[rev-vdW-DF2] the reaction AlH3* + CuCl* → AlH3Cl* + Cu* on Al/Cu-terminated θ-CuAl2(101) (remark: this method missed its lab check): activation barrier from the separately adsorbed reactants = 0.26 eV
[RPBE//rev-vdW-DF2] reaction Ti(N(CH3)2)2(NH)Cl2* + H* → Ti(N(CH3)2)2(NH)Cl* + HCl* on N/Ti-terminated TiN(100) (remark: the path's real top is probably higher; only an estimate, as no saddle converged; a reactant or product has no intact minimum): activation barrier from the separately adsorbed reactants = 2.03 eV